{"formula": "Th2Au2Cd", "sg": "P4/mbm", "case": "(201) surface", "xc": "BEEF-vdW, on RPBE's structures", "adsorption energy of H by BEEF-vdW [eV]": -0.68, "adsorption energy of CO by BEEF-vdW [eV]": -1.87, "adsorption energy of H less that of CO by BEEF-vdW [eV]": 1.19}